Computed values

GGA-PBEsol predicts that Mn1 Ru1 Ta2 (space group P4/mmm, tetragonal) has a calculated VBM–CBM gap of 0.00 eV.
HSE12s predicts that ordered Sr₀.₅Ca₁.₅Ge(010) (space group Pmc2₁, orthorhombic) (9.0 Å thick film) has a calculated VBM–CBM gap of 0.32 eV.
sX-LDA predicts that the (010) surface of KSnH (space group P21/m) (11.4 Å film) has a calculated VBM–CBM gap of 0.41 eV.
GGA-PBEsol gives La4Te2SeS5 (space group P1) a calculated VBM–CBM gap of 0.00 eV.
HSE predicts that As1 Ga5 P2 Sb2(010) (space group Imm2, orthorhombic) (8.1 Å thick film) has a calculated VBM–CBM gap of 1.18 eV.
r²SCAN predicts that Cd1 Fe1 Ge2 O6 (space group C2/c, monoclinic) has a calculated VBM–CBM gap of 0.00 eV.
HSE gives Ag3 Pt2(101̄1) (space group R3̄m, rhombohedral) (4.8 Å thick film) a calculated VBM–CBM gap of 0.00 eV.
LDA gives Ag1 Au1 Ir2 Ti8 (space group I4/mmm, tetragonal) a calculated VBM–CBM gap of 0.00 eV.
DD-r2SCANH predicts that Ba3HfTiMnO9 (space group P3m1) has a calculated VBM–CBM gap of 3.37 eV.
HISS gives Co8 N1(111) (space group Fm3̄m, cubic) (16.4 Å thick film) a calculated VBM–CBM gap of 0.00 eV.
r²SCAN gives C1 Mo2 N1 Ta2 (space group P3̄m1, trigonal) a calculated VBM–CBM gap of 0.00 eV.
r²SCAN gives the (11-20) surface of Cd3S2Te (space group P3m1) (6.4 Å film) a calculated VBM–CBM gap of 1.97 eV.